Ag2HgSiTe4 [I-42m] was studied in SevenNet-l3i5 (machine-learned potential), where its enthalpy of formation equals -0.14 eV/atom.
KMg4PAs2 [P4/mmm] was studied in PBEsol (remark: without LO-TO splitting), where its highest optical phonon frequency at Γ equals 320 1/cm.
β-Al2TiO5 [Cmcm] was studied in rigid-ion Morse (force field) (remark: doubtful: it relaxed to a cell whose proportions differ from the given one's by over 8%), where its average volume per atom equals 10.2 Å^3/atom.
Within r2SCAN, SrNiRuGe2 [I-4m2] (+3% biaxial strain in the (001) plane) is found to have a lattice strain perpendicular to the (001) planes of -3.885 %.